An In atom (neighbours O at 2.02, 2.28, 2.31, 2.35 and 2.55 Å; H at 1.72 Å; nearest metal In at 3.27 Å; 1.72 Å from the defect) at an O vacancy holding one H (charge -1; as H on metal; the missing O was bonded to 3 In and 1 Ga; nearest metals Ga at 1.7 Å, In at 1.9 Å, In at 2.4 Å, In at 2.5 Å and In at 3.6 Å) in amorphous In-Ga-O with In:Ga = 3:1 was studied in HSE06 ΔSCF on r²SCAN geometries (remark: not checked against measurements; a learned potential made the glass; it may ionize in a larger cell; metals trap two of the electrons, and in HSE06 such forms are almost never as stable as charge +1; without the cell's charged background, about 0.2 eV higher per unit of positive charge), where its core-level In 3d binding-energy shift (relative to its element's mean in the defect-free film) equals -0.03 eV.
An In atom (with a share of the trapped electrons; neighbours O at 2.21, 2.24 and 2.31 Å; nearest metal Zn at 2.84 Å; 2.73 Å from the defect) at interstitial H (charge -1; as a hydroxyl; nearest metals Zn at 2.3 Å, Zn at 2.4 Å, Zn at 2.4 Å, In at 2.7 Å and Zn at 2.8 Å) in amorphous In-Zn oxide (In:Zn = 1:3) was studied in r²SCAN ΔSCF (remark: not checked against measurements; a learned potential made the glass; it may ionize in a larger cell; metals trap two of the electrons, and in HSE06 such forms are almost never as stable as charge +1; includes a lasting rearrangement of the glass; without the cell's charged background, about 0.2 eV higher per unit of positive charge), where its core-level In 3d binding-energy shift (relative to its element's mean in the defect-free film) equals -0.57 eV.
An In atom (with a share of the trapped electrons; neighbours O at 2.11, 2.12, 2.18 and 2.28 Å; nearest metal Zn at 3.07 Å; 2.79 Å from the defect) at interstitial H (charge -1; as a hydroxyl; nearest metals Zn at 2.4 Å, Zn at 2.7 Å, Zn at 2.7 Å, In at 2.8 Å and In at 2.9 Å) in amorphous In-Zn-O with In:Zn = 2:1 was studied in HSE06 ΔSCF on r²SCAN geometries (remark: not checked against measurements; a learned potential made the glass; it may ionize in a larger cell; metals trap two of the electrons, and in HSE06 such forms are almost never as stable as charge +1; includes a lasting rearrangement of the glass; without the cell's charged background, about 0.2 eV higher per unit of positive charge), where its core-level In 3d binding-energy shift (relative to its element's mean in the defect-free film) equals -0.35 eV.
An In atom (neighbours O at 2.08, 2.11, 2.17, 2.28, 2.31 and 2.44 Å; nearest metal Zn at 3.14 Å) in non-crystalline In–Ga–Zn oxide with [In]:[Ga]:[Zn] = 1:4:1 (sample 7, generated by quenching, no defect introduced) was studied in HSE06 ΔSCF on r²SCAN geometries (remark: not checked against measurements; a learned potential made the glass), where its core-level In 3d binding-energy shift (relative to its element's mean in the defect-free film) equals 0.08 eV.
Within HSE06 ΔSCF, an In atom (bonded to 4 O at 2.12 to 2.16 Å and 1 S at 2.48 Å; bonded to the added S; 0.8 Å into the amorphous InGaZnO4 from the interface) at an O vacancy with added S (charge 0; 1.5 Å into the amorphous InGaZnO4 from the interface) in a stack of non-crystalline SiO2 layer over a non-crystalline InGaZnO4 underlayer (remark: atoms' shifts narrowly missed their lab check; one small model of the interface) is found to have a core-level In 3d binding-energy shift (relative to the mean line inside the amorphous InGaZnO4 without the defect) of 1.04 eV.
An In atom (with a share of the trapped electrons; neighbours O at 2.12, 2.13 and 2.14 Å; nearest metal In at 2.88 Å; 1.76 Å from the defect) at an O vacancy (charge 0; the missing O was bonded to 3 In; nearest metals In at 1.8 Å, In at 2.0 Å, In at 2.6 Å, In at 3.5 Å and In at 3.8 Å) in amorphous In2O3 was studied in r²SCAN ΔSCF (remark: not checked against measurements; a learned potential made the glass; the structure isn't a minimum in HSE06), where its core-level In 3d binding-energy shift (relative to its element's mean in the defect-free film) equals -0.17 eV.
Within HSE06 ΔSCF on r²SCAN geometries, an In atom (neighbours O at 2.10, 2.12, 2.13, 2.19, 2.22 and 2.45 Å; nearest metal Ga at 3.02 Å) in amorphous In-Ga oxide (In:Ga = 1:1) (defect-free, quenched sample 5) (remark: not checked against measurements; a learned potential made the glass) is found to have a core-level In 3d binding-energy shift (relative to its element's mean in the defect-free film) of -0.03 eV.
Within r²SCAN ΔSCF, the nearest metal to an H on metal at an O vacancy holding one H (charge -1; with two electrons trapped on metals) in non-crystalline In–Ga–Zn oxide with [In]:[Ga]:[Zn] = 4:1:1 (remark: not checked against measurements; a learned potential made the glass; without the cell's charged background, about 0.2 eV higher per unit of positive charge; most sites may ionize in a larger cell; some sites aren't minima in HSE06; some sites include a lasting rearrangement of the glass; most sites are probably less stable than at charge +1) is found to have a core-level In 3d binding-energy shift (relative to its element's mean in the defect-free film, mean over 13 sites where that is In) of -0.03 eV, a core-level In 3d binding-energy shift (relative to its element's mean in the defect-free film, lowest of 13 sites where that is In) of -0.24 eV, a core-level In 3d binding-energy shift (relative to its element's mean in the defect-free film, highest of 13 sites where that is In) of 0.25 eV, a core-level In 3d binding-energy shift (relative to its element's mean in the defect-free film, mean over the 4 sites where it's bonded to 4 O and 1 H) of 0.02 eV and a core-level In 3d binding-energy shift (relative to its element's mean in the defect-free film, mean over the 8 sites where it's bonded to 5 O and 1 H) of -0.08 eV.